Simulation summary

## formation of surface-bound EtCp and one O adatom from the adsorbed ring species cyclo[C(CH2CH3)(O)CHCHCHCH] on Mo(110)
RPBE//rev-vdW-DF2 results
remark: not checked against measurements
ΔE of reaction with adsorbates at infinite separation: -1.60 eV

## SiO(a) → O(a) + Si(a) on the NiSi2(111) surface terminated by Si
optB88-vdW//rev-vdW-DF2 results
remark: not checked against measurements
ΔE of reaction with adsorbates at infinite separation: 0.99 eV

## clean (110) surface of tungsten, reaction Ru(tmm)(CO)3 → Ru(tmm)(CO)2* + CO* (Ru(tmm)(CO)3 = tricarbonyl(trimethylenemethane)ruthenium) at a full inhibitor layer of pyridine (bound by pyridine → C5H4N* + ½ H2; 4.7 per nm²), 1.48 nm² supercell
rev-vdW-DF2//r2SCAN+rVV10 results
remark: not checked against measurements; the inhibitors move aside, over an unknown barrier
reaction energy to the adsorbed products, relative to the separated reactants: 0.26 eV

## reaction HMe-amd* → Me-amd* + H* on Ir(111), HMe-amd: N,N'-dimethylacetamidine, Me-amd: N,N'-dimethylacetamidinate
r2SCAN+rVV10//rev-vdW-DF2 results
remark: not checked against measurements
ΔE of reaction with adsorbates at infinite separation: -0.17 eV

## bare monoclinic HfO2(001), etch step *OH + *OH → *O + H2O(g) (H2O forming from OH and a neighbouring OH; once the site has reacted with 2 HBr), 1.06 nm² cell
RPBE//r2SCAN+rVV10 results
remark: not checked against measurements; the initial surface may have a lower form; the product is barely a minimum; the surface is metastable, as it has a lower form
energy change of the surface reaction up to the adsorbed products, without desorption: 1.20 eV

## RuO* → Ru* + O* on Ru(0001)
optB88-vdW//rev-vdW-DF2 results
remark: this method puts whole depositions too far uphill
ΔE of reaction with adsorbates at infinite separation: -0.51 eV

## clean (111) surface of copper, reaction Hf(NO3)4 → HfN4O12* (with its ring open) at a full inhibitor layer of acetic acid (bound by AcOH → C2H3O2* + ½ H2; 6.7 per nm²), 1.48 nm² supercell
r2SCAN+rVV10 results
remark: not checked against measurements; the inhibitors move aside, over an unknown barrier
reaction energy to the adsorbed products, relative to the separated reactants: -1.22 eV

## dried a-SiO2 with strained, exposed Si sites and 1.4 free OH/nm², reaction SiH3Me → SiH2Me* + H* (opening one of the surface's Si-O bonds; SiH3Me = methylsilane), 1.45 nm² supercell
r2SCAN+rVV10 results
remark: not checked against measurements; one patch of a glass that a learned potential made; the slab has a lower form
reaction energy to the adsorbed products, relative to the separated reactants: -1.80 eV

## reaction NH* + O* → OH* + N* on Al-terminated θ-CuAl2(001)
optB88-vdW//rev-vdW-DF2 results
remark: not checked against measurements
ΔE of reaction with adsorbates at infinite separation: 1.32 eV

## amorphous Al2O3 with 7.2 OH per nm², reaction AlMe3 → AlMe2* + Me* (AlMe3 = trimethylaluminium) at a full inhibitor layer of (dimethylamino)trimethylsilane (bound by SiMe3(NMe2) + H* → SiC3H9* + C2H7N; 2.7 per nm²), 1.11 nm² cell
ωB97M-V//r2SCAN+rVV10 results
remark: not checked against measurements; one patch of a glass that a learned potential made; the slab has a lower form
reaction energy to the adsorbed products, relative to the separated reactants: -0.05 eV

## AlN(0001), with NH2 on three in four of the top Al atoms and NH3 on the rest, reaction N-H* + HfCp(NMe2)3 → N-Hf(NMe2)3* + CpH (HfCp(NMe2)3 = (cyclopentadienyl)tris(dimethylamido)hafnium), 1.00 nm² cell
HSE06-D3(BJ)//r2SCAN+rVV10 results
remark: not checked against measurements; the polar slab has an unscreened field
overall reaction energy, separated reactants to separated products (annealed surface): 0.37 eV

## otherwise H-passivated Si(001)-2×1 surface, reaction Cl* + H* → HCl(g) (recombinative desorption) with one atom from each of two neighbouring top atoms that aren't dimerised (GeH-Cl and GeH-H), 2.36 nm² surface cell
HSE06-D3(BJ)//r2SCAN+rVV10 results
remark: not checked against measurements; the surface rearranged as it relaxed
reaction energy to the separated products: 0.46 eV
pre-desorption reaction energy (to adsorbed products): 0.29 eV
desorption energy of the gaseous product: 0.17 eV

## clean (0001) surface of cobalt, reaction Mo(NMe2)4 → C8H23MoN4* + H* (by C-H scission; Mo(NMe2)4 = tetrakis(dimethylamido)molybdenum), 0.84 nm² supercell
RPBE//r2SCAN+rVV10 results
remark: not checked against measurements
ΔE, separated reactants → adsorbed products, annealed surface: 0.49 eV

## surface reaction AlH(CH3)2Cl(ads) + Rh(PF3)2(ads) → Al(CH3)2Cl(ads) + RhH(PF3)2(ads) on Al/Rh-terminated RhAl(110)
r2SCAN+rVV10//rev-vdW-DF2 results
remark: this method puts whole depositions too far uphill; a bond is so stretched that an adsorbate may be little more than its pieces
ΔE of reaction with adsorbates at infinite separation: 0.29 eV

## reaction SiH2Cl* → SiH2* + Cl* on Si-terminated ZrSi2(021) (axes c < a < b)
optB88-vdW//rev-vdW-DF2 results
remark: not checked against measurements
ΔE of reaction with adsorbates at infinite separation: -0.50 eV

## the reaction CCHCHCHC* → CHCHC* + CHC* on Si-terminated TaSi2(10-12)
rev-vdW-DF2 results
remark: not checked against measurements; the surface itself rearranges
ΔE of reaction with adsorbates at infinite separation: -0.65 eV

## the reaction (Cp)* → cyclo[CCHCHCHCH]* + H* on Hf/N-terminated HfN(100)
r2SCAN+rVV10//rev-vdW-DF2 results
remark: not checked against measurements; the program warned about an electronic state
ΔE of reaction with adsorbates at infinite separation: 0.07 eV

## B–N bond scission of BN* to B* + N* over the Si termination of tetragonal WSi2(112)
r2SCAN+rVV10//rev-vdW-DF2 results
remark: not checked against measurements; the surface itself rearranges; an adsorbed atom has sunk below the surface
ΔE of reaction with adsorbates at infinite separation: 0.12 eV

## CH2CCHCCH_ad → CH2CCHC_ad + CH_ad on NiSi(010) (Ni/Si-term., b < a < c)
RPBE//rev-vdW-DF2 results
remark: not checked against measurements
ΔE of reaction with adsorbates at infinite separation: 0.20 eV

## otherwise clean Ge(001)-2×1, reaction SiH2* → Si* + H2(g) (elimination from an adsorbed fragment; the group's H leaves with one of its own H atoms) bridging the two atoms of one dimer (Ge and Ge), 2.56 nm² cell
rev-vdW-DF2//r2SCAN+rVV10 results
remark: not checked against measurements
reaction energy to the separated products: 1.02 eV
pre-desorption reaction energy (to adsorbed products): 0.97 eV
desorption energy of the gaseous product: 0.05 eV

## decomposition of chemisorbed or physisorbed CH3NH to surface-bound CH2NH and H on N/Ti-terminated TiN(100)
r2SCAN+rVV10//rev-vdW-DF2 results
remark: not checked against measurements
ΔE of reaction with adsorbates at infinite separation: 1.14 eV

## splitting of Al(CH3)2ClF* into Al(CH3)ClF* + CH3* on the mixed aluminum/iridium-terminated IrAl(110) surface
r2SCAN+rVV10//rev-vdW-DF2 results
remark: this method puts whole depositions too far uphill
ΔE of reaction with adsorbates at infinite separation: -0.56 eV

## surface reaction Al(CH3CH(CH2)CH3)3Br(ads) → Al(CH3CH(CH2)CH3)3(ads) + Br(ads) on aluminum-terminated γ-TiAl(110)
rev-vdW-DF2 results
remark: this method puts whole depositions too far uphill
ΔE of reaction with adsorbates at infinite separation: 0.11 eV

## Al(N(CH3)2)(C2H5)* decomposition to Al(N(CH3)2)* and C2H5* on aluminum-terminated Al3Ti(110)
RPBE//rev-vdW-DF2 results
remark: this method puts whole depositions too far uphill
ΔE of reaction with adsorbates at infinite separation: 0.83 eV

## decomposition of chemisorbed or physisorbed SiH3Cl to surface-bound SiH2Cl and H on Co/Si-terminated CoSi2(110)
rev-vdW-DF2 results
remark: not checked against measurements
ΔE of reaction with adsorbates at infinite separation: -0.92 eV

## decomposition of chemisorbed or physisorbed CH3C(CH3)NCCH to surface-bound CH3C(CH2)NCCH and H on Co/Si-terminated CoSi(100)
RPBE//rev-vdW-DF2 results
remark: not checked against measurements
ΔE of reaction with adsorbates at infinite separation: 0.16 eV

## the reaction (EtCp)* → cyclo[C(CHCH3)CHCHCHCH]* + H* on Ni-terminated δ-Ni2Si(100) (axes b < a < c)
rev-vdW-DF2 results
remark: not checked against measurements
ΔE of reaction with adsorbates at infinite separation: -0.07 eV

## H-covered Ge(001)-2×1, reaction C (second layer) + Ge (top layer) → C (top layer) + Ge (second layer) (direct exchange between the top two layers; the two bonded atoms swap places directly, with no adatom or vacancy to help), 2.56 nm² cell
RPBE//r2SCAN+rVV10 results
remark: not checked against measurements
energy of the products relative to the reactants: -0.87 eV

## reaction Si3H8* → SiH3SiH2* + SiH3* on Si-terminated tetragonal MoSi2(112) precovered with 16.9 Si per nm², surface cell area 1.24 nm²
rev-vdW-DF2 results
remark: not checked against measurements; the surface itself rearranges; the layer rearranges into a lower form than its reference; the layer has a lower arrangement that the search missed
ΔE of reaction with adsorbates at infinite separation: -1.39 eV

## surface reaction SiCH3(ads) + H(ads) → CH4(ads) + Si(ads) on Si-terminated IrSi(011) (lattice parameters b < a < c)
rev-vdW-DF2 results
remark: not checked against measurements
ΔE of reaction with adsorbates at infinite separation: 0.37 eV

## reaction Al(Me-amd)(CH3)* → Al(Me-amd)* + CH3* on Al-terminated RuAl(100), Me-amd: N,N'-dimethylacetamidinate
rev-vdW-DF2 results
remark: this method puts whole depositions too far uphill
ΔE of reaction with adsorbates at infinite separation: 0.36 eV

## fluorine transfer from adsorbed Ta(NH2)F3 to the N-terminated ε-TaN(10-11) surface to form adsorbed Ta(NH2)F2
RPBE//rev-vdW-DF2 results
remark: this method puts whole depositions too far uphill
ΔE of reaction with adsorbates at infinite separation: -0.58 eV